Calculations on an O atom (bonded to 1 Ga and 2 Zn; 3.09 Å from the defect) at two interstitial H from a split H2 (charge 0; as one H on metal and a hydroxyl; the metals nearest to either H are Zn at 1.6 Å, Ga at 2.5 Å, Zn at 2.5 Å, Ga at 3.2 Å and In at 3.7 Å) in low-density a-InGaZnO4 (ρ = 4.75 g/cm³) with LAK on r²SCAN geometries (remark: such values missed their lab check; a learned potential made the glass) yield a C_Q(¹⁷O) of 4.33 MHz.
Calculations on the reaction O(g) → O(surface) on clean Ag(100) surface after uptake of 24.1 O atoms/nm² (surface unit cell of 1.33 nm²) with r²SCAN+rVV10 (remark: this method missed its lab check; a rebuilt layer, which a real surface needn't reach; the slab may be too thin) yield a cumulative average reaction energy up to this coverage, starting from zero of -3.33 eV.
Calculations on an O atom (bonded to 3 In; 3.05 Å from the defect) at an O vacancy (charge +2; the missing O was bonded to 2 In and 2 Ga; nearest metals Ga at 2.0 Å, Ga at 2.1 Å, In at 2.6 Å, In at 2.7 Å and In at 3.6 Å) in a-In-Ga-O (cation ratio In:Ga = 3:1) with DFT-r2SCAN (remark: such values missed their lab check; a learned potential made the glass) yield a C_Q(¹⁷O) of 4.29 MHz and an asymmetry parameter of the nuclear quadrupole interaction of 0.15.
Calculations on the saddle point for the gas-phase SiCl(CH3)3 + CH3SH → Si(CH3)3(SCH3) + HCl protonolysis reaction (singlet reaction channel) with ωB97X-D3(BJ) yield an imaginary frequency ν‡ (absolute value) of 150 cm⁻¹ and a Σq_Hirshfeld (atoms of reactant 1) of -0.33 e.
With DFT-HSE06, we obtain for N_O in HfZrO4 [No. 7] (O position, neighbour shell 1 Hf + 2 Zr averaging 2.11 Å, spin moment 0 μB at q = +3, 1 μB at q = +2, metastable at q = +2) (remark: it has rearranged away from the named sites; a lower electronic state was found; the carrier changes its orbital on the way; one vibration describes it poorly; from an extrapolated curve; such barriers missed their lab check, and real ones can be far lower) a classical electron-capture energy barrier from the crossing of the configuration-coordinate curves, initial charge +3 of 0.00 eV.
With ωB97M-V/SMD//B3LYP-D4, we obtain for Ge–O bond cleavage in Ge(OH)3-OSiH3 (a cluster model of SiGe oxide) by HF in aqueous solution (plus 4 explicit H2O, etchant conc. 1 M, proceeding associatively) (remark: this method missed its lab check) a gas-phase electronic contribution to ΔG‡ at 25 °C of -59.7 kJ/mol, a continuum solvation contribution to the Gibbs energy of activation at 25 °C of 28.2 kJ/mol, a zero-point energy contribution to the Gibbs free energy of activation at 25 °C of 10.4 kJ/mol, a thermal enthalpy component of the free energy barrier at 25 °C of -3.5 kJ/mol and a −TΔ‡S (25 °C) of 63.5 kJ/mol.
Calculations on a C atom (bonded to 3 H and C) of intact adsorbed EtCOOH on bare cubic TaN(100), distorted (coverage 0.65 per nm²) with r²SCAN+rVV10 (remark: the thin slab distorts; the surface is metastable, as it has a lower form; at best metastable, as a reacted form is lower) yield a minimum bond distance r_min(C–H) of 1.09 angstrom, a maximum bond distance r_max(C–H) of 1.10 angstrom, a bond length d(C-C) of 1.52 angstrom and a z − z(top heavy atom of the adsorbate-free surface) of 2.7 angstrom.
With binary-encounter-Bethe (BEB) theory on G0W0 levels//ωB97X-D3(BJ), we obtain for gaseous SnClBr3 (name: tribromochlorotin) (remark: not checked against measurements) a k_ion (Maxwellian electrons, kBT = 2 eV) of 4.5e-16 m³/s, a k_ion (Maxwellian electrons, kBT = 3 eV) of 4.2e-15 m³/s, a k_ion (Maxwellian electrons, kBT = 5 eV) of 2.9e-14 m³/s and a k_ion (Maxwellian electrons, kBT = 10 eV) of 1.5e-13 m³/s.
With r²SCAN + Landauer transport, we obtain for F at the (11-23)[1-100] symmetric tilt boundary in hexagonal close-packed Ru (solute in place of Ru, solute density per area 3.63 nm⁻²) (remark: this method missed its lab check on pure metals' clean boundaries; the solute changed the boundary's structure; may not be converged) a ΔγGB (specific resistance change from the clean GB) of 0.165 fΩ m², a RA product of 0.814 fΩ m², a mean electron reflectance of 58.7 % and an area-normalized Landauer conductance of 0.7202 ×10¹⁵ S/m².
Calculations on the band of the torsion of OH bonded to Si (mixed with the rock of CH3 bonded to C; the higher in wavenumber of 2 such; one mode per cell) at the reacting site after the step O-H* + SiMe3(NEt2) → O-SiMe2(NEt2)* + CH4 on α-cristobalite SiO2(101) with 4.9 single silanols per nm² (1.6 nm² cell) with r²SCAN+rVV10 (remark: the product may have lower forms) yield a relative contribution of the named vibration to the band of 40 %.
Calculations on the reaction O-H* + Ta(OEt)5 → O-Ta(OEt)4* + EtOH (first ligand exchange) on hydroxylated α-Al2O3(0001) (15.3 bridging OH nm⁻²) (1.37 nm² surface cell) with HSE06-D3(BJ)//r²SCAN+rVV10 (remark: r2SCAN+rVV10 missed its lab check on barriers; the path ends above the lowest product, and the step's own rise may be far lower) yield an overall barrier height including desorption, max(Ej − Ei) over all states i and later states j of 1.48 eV.
Calculations on the reaction Si2H6* → SiH3SiH2* + H* on Si-terminated PtSi(011) (axes b < a < c) precovered with 3.8 CH3 per nm² (1.58 nm² surface supercell) with rev-vdW-DF2 yield a Si-H bond length in the transition state (breaking bond) of 1.66 angstrom, an imaginary frequency of the transition state (magnitude, rigid slab) of 269 cm⁻¹, a total net Bader charge of the adsorbed species in the TS geometry of -0.20 e and a zero-point energy contribution to the forward activation barrier of -0.08 eV.
Calculations on Zn-decorated Σ7 twist boundary on (111) in face-centered cubic Cu (0.86 solutes per nm² of boundary) with DFT-r2SCAN (remark: this method missed its lab check) yield a solute segregation energy from its most stable site in bulk Cu to the most favourable segregation site (negative for exothermic segregation) of -0.06 eV.
Calculations on decomposition of SiH3CH3* to CH3* + SiH3* on C54-structured TiSi2(111) with Si termination and a precoverage of 10.3 Cl/nm² (1.36 nm² surface supercell) with harmonic transition-state theory on optB88-vdW//rev-vdW-DF2 (remark: the same calculation in rev-vdW-DF2 missed its lab check on clean surfaces' barriers; the layer has a lower arrangement that the search missed; the barrier may be too high, as the path starts above the reactants' lowest state; the surface itself rearranges; counts from the reactant's rearranged layer; the top may be too high, as its layer is in a higher form than the reactant's; may include a further rebuilding of the surface) yield a common logarithm of the reaction probability per surface collision from the gas phase at 300 °C, layer blocking not included of -28.2.
With DFT-r2SCAN, we obtain for In on Si's site near the interface of amorphous SiO2 on amorphous InGaZnO4 (2.1 Å into the amorphous SiO2 from interface 2, at a site bonded to 4 O) (remark: one site in one model; a metastable level in HSE06; includes a wider rearrangement of the stack; not converged with the cell's size; the same calculation in HSE06 missed its lab check) an Et − Ev (0/-1), a-InGaZnO4 of 0.09 eV.
With rev-vdW-DF2//r²SCAN+rVV10, we obtain for the etch step (*Si)(*SiF)SiF2 + F2(g) → (*Si)SiF3 + *SiF2 (F2 breaking the Si-Si chain bond; once the site has reacted with 1 F2) on F-terminated Si(110) (one F per surface Si atom) (1.25 nm² supercell) (remark: not checked against measurements; a ligand bridges two atoms, which the equation doesn't show; the molecule's second half may instead land elsewhere or escape) an E(product) − E(separated reactants) of -6.69 eV.